Al(EtCp)Cl2 adsorbed on Al-terminated Ni2Al3(10-11) by rev-vdW-DF2 → shortest bond from adsorbate Al to surface Al 2.52 Å, shortest bond from adsorbate Cl to surface Al 2.37 Å, longest C-C bond length within the adsorbate 1.52 Å, longest Al-C bond length within the adsorbate 2.49 Å, Al-Cl bond length within the adsorbate 2.41 Å
AlH(N(CH3)3) adsorbed on Al-terminated D023-ZrAl3(110) by rev-vdW-DF2 → shortest bond from adsorbate Al to surface Al 2.63 Å, shortest bond from adsorbate Al to surface Zr 2.75 Å, shortest bond from adsorbate H to surface Al 1.89 Å, Al-N bond length within the adsorbate 2.09 Å, C-N bond length within the adsorbate 1.49 Å, Al-H bond length within the adsorbate 1.73 Å
Al(C2H5)Cl2(ads) on NiAl(100) with Al termination by rev-vdW-DF2 → shortest bond from adsorbate Al to surface Al 2.53 Å, shortest bond from adsorbate Cl to surface Al 2.34 Å, Al-C bond length within the adsorbate 1.97 Å, C-C bond length within the adsorbate 1.54 Å, longest Al-Cl bond length within the adsorbate 2.40 Å
atomic Al adsorbed on Al-terminated Al3Ti(110) precovered with 10.7 C per nm², 1.4 nm² cell by rev-vdW-DF2 (remark: the surface itself rearranges; the layer rearranges into a lower form than its reference; the layer has a lower arrangement that the search missed; may include a further rebuilding of the surface) → shortest bond from adsorbate Al to surface Al 2.63 Å, shortest bond from adsorbate Al to surface Ti 3.15 Å
adsorbed AlCl3 on the Al-terminated γ-phase TiAl(110) slab with a preadsorbed F coverage of 17.5 nm⁻², slab area 1.37 × 10⁻¹⁴ cm² per cell by rev-vdW-DF2 (remark: the surface itself rearranges; an adsorbed state may be short-lived; the layer has a lower arrangement that the search missed; the search may have missed a lower arrangement of the layer; may include a further rebuilding of the surface) → shortest bond from adsorbate Al to surface Al 3.00 Å, shortest bond from adsorbate Cl to surface Al 2.37 Å, longest Al-Cl bond length within the adsorbate 2.26 Å